According to r2SCAN, Pd on Hf's site in HfZrO4 [Cmmm] (remark: the spin is unsure) has a local moment on the Pd atom (charge -2, in its PAW sphere) of 1.39 μB and a local moment on the Pd atom (charge -3, in its PAW sphere) of 0.79 μB.